HSE run on hexagonal Ir₃PuB₂ (P6/mmm) finished: average DOS within approximately ±0.4 eV of the Fermi level = 0.255 states/eV per atom, spin polarization near the Fermi level = 48.75 %, maximum site-projected spin moment = 4.978 μB
rev-vdW-DF2 run on rhombohedral NbSeS (R-3m), m/n superlattice, m = 2, n = 2 finished: average DOS within approximately ±0.4 eV of the Fermi level = 0.539 states/eV per atom
GGA-PBEsol run on WRe4Al (F-43m) finished: average DOS within approximately ±0.4 eV of the Fermi level = 0.808 states/eV per atom
PBEsol+SOC run on tetragonal Cu₂AuNiPt₂Fe₂ (P-4m2), m/n superlattice, m = 1, n = 1 finished: average DOS within approximately ±0.4 eV of the Fermi level = 0.672 states/eV per atom, maximum site-projected spin moment = 3.046 μB, largest absolute orbital contribution to an atom's magnetic moment = 0.081 μB
LAK run on CoSi (Pnma) finished: average DOS within approximately ±0.4 eV of the Fermi level = 0.438 states/eV per atom
GGA-PBEsol run on tetragonal Ga₂Au₂Ba (P4/nmm) finished: average DOS within approximately ±0.4 eV of the Fermi level = 0.542 states/eV per atom
r²SCAN run on CuAl2-type Cr₂B finished: average DOS within approximately ±0.4 eV of the Fermi level = 0.747 states/eV per atom
revTPSS run on LaZnAlGaGe (P4mm), 1 + 1 superlattice finished: average DOS within approximately ±0.4 eV of the Fermi level = 0.439 states/eV per atom